Compound	System	Functional	Remark	Result
amorphous hafnium-oxygen (33.3 at.% Hf and 66.7 at.% O)	Te<sub>Hf</sub>, average over sites	HSE	this method missed its lab check; a learned potential made the glass; only 2 of 6 sites gave a value	vertical level above valence band (charge 0 to -1) 5.49 eV; vertical level below conduction band (charge 0 to -1) 0.03 eV
amorphous Hf<sub>0.51</sub>Ti<sub>0.49</sub>O<sub>x</sub>	-	r2SCAN+rVV10	a learned potential made the glass; this method failed its lab check; its conductivities tend to be low	Allen-Feldman thermal conductivity (600 K) 1.10 W/(m K)
amorphous aluminum-nitrogen-oxygen (42.9 at.% Al, 14.3 at.% N and 42.9 at.% O)	Cl<sub>i</sub>, average over sites	HSE	this method missed its lab check in oxides; a learned potential made the glass; only 3 of 6 sites gave a value	vertical level above valence band (charge +1 to 0) 4.88 eV; vertical level below conduction band (charge +1 to 0) -0.21 eV
amorphous H40Si32C28 at 1.766 g/cm³	-	r²SCAN	a learned potential made the glass	static dielectric constant 5.541